compound & symmetry & functional & lowest Γ-point phonon frequency excluding acoustic modes (imaginary reported as negative) [cm^-1] \\
\hline
In$_{2}$CS & P3m1 & DFT-PBEsol & 65.06 \\